Simulation summary

1. gaseous Fe(Me-amd)2, Me-amd: N,N'-dimethylacetamidinato: PBE0-D3(BJ) (remark: a ground state's spin is unsure) dipole moment 0.01 D, HOMO energy -4.98 eV, calculated HOMO-LUMO gap 4.74 eV, zero-point energy 685.6 kJ/mol, standard entropy at 298 K 597 J/(mol K), harmonic wavenumber of the strongest infrared band 1587 cm-1
2. gaseous AlH3(OH2), name: aquatrihydridoaluminium: ωB97M-V without VV10//ωB97X-D3(BJ) dipole moment 4.56 D
3. gaseous Cu(vtms), name: (vinyltrimethylsilane)copper: ωB97M-V without VV10//ωB97X-D3(BJ) dipole moment 3.18 D
4. an isolated pair of neutral C and Pt atoms, lowest electronic state found, positive if the Pt end is positive: scalar-relativistic r2SCAN dipole moment (0.2 Å apart) -0.62 D, dipole moment (0.25 Å apart) -1.01 D, dipole moment (0.3 Å apart) -1.40 D, dipole moment (0.35 Å apart) -1.15 D, dipole moment (0.4 Å apart) -0.78 D, dipole moment (0.45 Å apart) -0.60 D